crystal	symmetry	system	functional	conduction-band effective mass [m₀]
CaH4ZnO4	-	2D sheet, -0.5% in-plane biaxial strain	GLLB-SC	0.59
Sn2ZnMgO6	R3	-	TASK	0.32
SnK2GeCl6	Pm	under biaxial strain of +1.5% in the (100) plane	r²SCAN	1.89
Sn2ScKO6	Pmm2	under biaxial strain of -1.5% in the (010) plane	GGA-PBE	0.30